Calculated properties

When Si on a lattice site neighboring a C interstitial in diamond (carbon) (charge state +1, C1 symmetry, close to Cs) is calculated with RPBE at r²SCAN's lattice, the shortest C–C bond length at the defect is 1.303 angstrom. We ran DFT (r2SCAN) on Ti on Si's site next to interstitial C in 4H-SiC (P63mc) (4H polytype, charge -1, Cs symmetry) and found that its d(C–C) at the defect is 1.382 angstrom and its total spin moment m_spin is 1 μ_B.